Simulation summary

When Li2TeI6 (R-3) is calculated with rVV10, the formation energy is -1.0 eV atom⁻¹.
We ran r2SCAN+D3(BJ) on a phosphorus atom occupying a selenium lattice site ($\mathrm{P_{Se}}$) in rhombohedral KBiSeTe (R3m) (site fraction 1/7) (remark: doubtful: the moment doesn't fit the electron count, so bands are partly filled on this k-mesh) and found that its total spin moment m$_{s}$ of the cell is 0.783 Bohr magnetons and its largest on-site spin moment is 0.204 Bohr magnetons.
We ran r²SCAN on neutral antisite palladium on the nickel sublattice ($\mathrm{Pd_{Ni}}$) (4-fold site) in tetragonal La$_{2}$PdNi$_{3}$As$_{4}$ (P$\bar{4}$m2) (30 atoms per supercell) and found that its electronic DOS in a window of about ±0.4 eV centered on the Fermi energy is 0.443 states/eV per atom.
When monoclinic Al$_{2}$GaS$_{3}$ (C2/m) is calculated with LDA, the calculated electronic band gap is 1.6 eV.
We ran HISS on tetragonal TiTaV$_{2}$Ge$_{2}$ (P4mm) and found that its electronic DOS in a window of about ±0.4 eV centered on the Fermi energy is 0.275 states/eV per atom.
When neutral antisite platinum on the tin sublattice ($\mathrm{Pt_{Sn}}$) (site 1 of 2) in trigonal Sn$_{4}$PtSe$_{10}$ (P$\bar{3}$m1) (45 atoms per supercell) is calculated with r2SCAN+rVV10, the average nearest-neighbor outward relaxation at the defect site is -0.187 Å and the largest displacement of a host atom is 0.195 Å.
When the (10$\bar{1}$0) surface of rhombohedral V$_{3}$Mo$_{3}$Sb$_{2}$ (R32) (8.1 Å thick) is calculated with PET-OMAD-S (machine-learned potential), the surface formation energy is 2.2 J/m2.
We ran PET-MAD-S 1.6 (machine-learned potential) on a neutral ruthenium vacancy ($\mathrm{V_{Ru}}$) in tetragonal Sc$_{3}$RuAg$_{2}$ (P4/mmm) (pure-element reservoirs, 24-atom supercell) and found that its energy of formation is 2.0 eV.